Simulation summary

am-SiO2 with a surface concentration of 4.1 Si-CH3 moieties per nm², surface C atom (bonded to 2 H and Si, and to C of the adsorbate; 1.5 Å below the adsorbate-free surface's top heavy atom) beside reacted CF2 (turned into CHF2 (with H from the slab, on C)), adsorbed at a surface density of 0.69 × 10¹⁴ per cm²; HSE06 ΔSCF on r²SCAN+rVV10 geometries (remark: its lab check passed, but had no case like this; one small patch, and a learned potential made the glass; other products may be lower); C 1s BE (vs. E_vac of the adsorbate-free surface, one-point calibration to experiment): 289.48 eV
pristine NiAl (110) facet, C atom (bonded to 3 H and Al; one of 2 alike) of intact adsorbed AlMe3, adsorbed at a surface density of 1.08 × 10¹⁴ per cm²; RPBE ΔSCF on r²SCAN+rVV10 geometries (remark: its lab check passed, but had no case like this); EB(C 1s) (EF = 0, calibrated to one experimental line): 282.85 eV
gaseous tetrakis(ethylmethylamido)zirconium (Zr(NEtMe)4), C atom (bonded to 2 H, N and C; one of 4 alike), molecule in vacuo; PBEsol ΔSCF on r²SCAN+rVV10 geometries (remark: its lab check passed, but lacked some of these elements); C 1s ionization potential (IP, relative to vacuum, aligned to one experimental line): 290.80 eV; ΔBE(C 1s) vs. gas-phase CH4 (reference C bonded to 4 H): -0.04 eV
silicon (100) surface (2×1) whose dimers each carry one hydrogen atom and one OH group, with all the groups on the same side of the row, C atom (in C3H6O2; bonded to 2 H and 2 C) of reacted EtCOOH (inserted into a surface Si-Si bond), adsorbed at a surface density of 0.85 × 10¹⁴ per cm²; HSE06 ΔSCF on r²SCAN+rVV10 geometries (remark: other products may be lower); C 1s BE (vs. E_vac of the adsorbate-free surface, one-point calibration to experiment): 289.51 eV
pristine molybdenum (110) substrate, C atom (bonded to H, 2 C and Ru, and to Mo of the surface; C-C 1.42 to 1.51 Å, C-Ru 2.23 Å, C-surface Mo 2.19 Å) of intact adsorbed (benzene)(1,3-cyclohexadiene)ruthenium, adsorbed at a surface density of 0.89 × 10¹⁴ per cm²; r²SCAN ΔSCF on r²SCAN+rVV10 geometries (remark: its lab check passed, but had no case like this; partly dissociated, with a bond stretched by over 18%); EB(C 1s) (EF = 0, calibrated to one experimental line): 284.83 eV
bare Ir(111), C atom (in C9H17N2Zr; bonded to H, 2 C and Zr; one of 5 alike) of reacted ZrCp(NMe2)3 (split into C9H17N2Zr (on Ir) and C2H6N (on Ir)), coverage 0.98 per nm²; r²SCAN ΔSCF on r²SCAN+rVV10 geometries (remark: its lab check passed, but had no case like this; other products may be lower; a charge-transfer final state, so the main line may lie higher); EB(C 1s) (EF = 0, calibrated to one experimental line): 284.67 eV
hydroxylated monoclinic HfO2(-111), with 2.3 terminal OH and 2.3 bridging OH per nm², C atom (in C8H21HfN2O; bonded to 2 H, N and C; one of 4 alike) of the adsorbed product of the step O-Hf(NEt2)3* + H2O → O-Hf(NEt2)2(OH)* + HNEt2 (earlier: Hf(NEt2)4 binds at O-H and loses NEt2 as HNEt2), coverage 0.76 per nm²; PBEsol ΔSCF on r²SCAN+rVV10 geometries (remark: its lab check passed, but had no case like this; the product may have lower forms); C 1s BE (vs. E_vac of the adsorbate-free surface, one-point calibration to experiment): 290.72 eV
pristine ruthenium (0001) substrate, C atom (bonded to 3 H and Ga, and to Ru of the surface; one of 3 alike) of intact adsorbed GaMe3, adsorbed at a surface density of 0.99 × 10¹⁴ per cm²; PBEsol ΔSCF on r²SCAN+rVV10 geometries (remark: its lab check passed, but had no case like this; at best metastable, as a reacted form is lower); EB(C 1s) (EF = 0, calibrated to one experimental line): 283.47 eV
amorphous InGaZnO4 bearing 6.9 OH groups per square nanometer, C atom (in C2H6GaO; bonded to 2 H, C and Ga) of the adsorbed product of the step O-GaEt2* + H2O → O-GaEt(OH)* + C2H6 (earlier: GaEt3 binds at O-H and loses Et as C2H6), adsorbed at a surface density of 0.86 × 10¹⁴ per cm²; r²SCAN ΔSCF on r²SCAN+rVV10 geometries (remark: its lab check passed, but had no case like this; one small patch, and a learned potential made the glass; the surface is metastable, as it has a lower form; the product may have lower forms); C 1s BE (vs. E_vac of the adsorbate-free surface, one-point calibration to experiment): 289.43 eV
pristine TiN (100) facet, C atom (bonded to H, O and C, and to Ti of the surface) of intact adsorbed MeCHO, adsorbed at a surface density of 0.86 × 10¹⁴ per cm²; PBEsol ΔSCF on r²SCAN+rVV10 geometries (remark: its lab check passed, but had no case like this); EB(C 1s) (EF = 0, calibrated to one experimental line): 284.60 eV
amorphous Al2O3 bearing 7.2 OH groups per square nanometer, C atom (bonded to 2 H, N and C; one of 2 alike) of intact adsorbed HNEt2, adsorbed at a surface density of 0.90 × 10¹⁴ per cm²; HSE06 ΔSCF on r²SCAN+rVV10 geometries (remark: one small patch, and a learned potential made the glass; the surface is metastable, as it has a lower form); C 1s BE (vs. E_vac of the adsorbate-free surface, one-point calibration to experiment): 291.59 eV
pristine tungsten (110) substrate, C atom (in C10H10Hf; bonded to H and 2 C, and to 2 W of the surface; one of 2 alike) of reacted HfCp2Me2 (split into C10H10Hf (on W) and 2 × CH3 (on W)), adsorbed at a surface density of 0.88 × 10¹⁴ per cm²; PBEsol ΔSCF on r²SCAN+rVV10 geometries (remark: its lab check passed, but had no case like this; other products may be lower); EB(C 1s) (EF = 0, calibrated to one experimental line): 284.69 eV
pristine copper (111) substrate, C atom (bonded to 3 H and In; one of 3 alike) of intact adsorbed InMe3, adsorbed at a surface density of 1.14 × 10¹⁴ per cm²; r²SCAN ΔSCF on r²SCAN+rVV10 geometries (remark: its lab check passed, but had no case like this; at best metastable, as a reacted form is lower); EB(C 1s) (EF = 0, calibrated to one experimental line): 282.58 eV
pristine cobalt (0001) substrate, C atom (bonded to 3 H and C) of intact adsorbed EtOH, adsorbed at a surface density of 1.19 × 10¹⁴ per cm²; PBEsol ΔSCF on r²SCAN+rVV10 geometries (remark: the hole is probably overscreened in this small cell); EB(C 1s) (EF = 0, calibrated to one experimental line): 284.95 eV
bare (001) surface of C54-TiSi2, C atom (bonded to H and 2 C; one of 4 alike) of intact adsorbed benzotriazole, adsorbed at a surface density of 0.64 × 10¹⁴ per cm²; RPBE ΔSCF on r²SCAN+rVV10 geometries (remark: its lab check passed, but had no case like this; the thin slab distorts; the surface is metastable, as it has a lower form); EB(C 1s) (EF = 0, calibrated to one experimental line): 284.75 eV
pristine RuAl (110) facet, C atom (bonded to H and 2 C, and to Ru of the surface; one of 2 alike) of intact adsorbed (2,4-dimethylpentadienyl)(ethylcyclopentadienyl)ruthenium, adsorbed at a surface density of 1.00 × 10¹⁴ per cm²; RPBE ΔSCF on r²SCAN+rVV10 geometries (remark: its lab check passed, but had no case like this; partly dissociated, with a bond stretched by over 18%); EB(C 1s) (EF = 0, calibrated to one experimental line): 284.20 eV
bare GaN(10-10), C atom (bonded to 2 C and N) of intact adsorbed aniline, coverage 1.01 per nm²; PBEsol ΔSCF on r²SCAN+rVV10 geometries (remark: its lab check passed, but had no case like this; less sure, as electrons probably drifted into a level that the hole pulls down); C 1s BE (vs. E_vac of the adsorbate-free surface, one-point calibration to experiment): 291.40 eV